| crystal | space group | theory | result |
|---|---|---|---|
| MgY3O | Pmmm | hybrid DFT (HSE06) | volume 23.4 Å³/atom |
| ordered Si0.5Ge0.5O2 | P1 | DD-PBE0+SOC | calculated band gap 8.75 eV |